We ran r2SCAN with semicore states on an O atom (bonded to 1 In, 1 Ga and 1 Zn at 1.85 to 2.10 Å) in amorphous InGaZnO4 of low density (5.53 g/cm³) (defect-free, quenched sample 3) (remark: such values missed their lab check; a learned potential made the glass) and found that its ¹⁷O NMR quadrupolar coupling parameter C_Q is 5.54 MHz.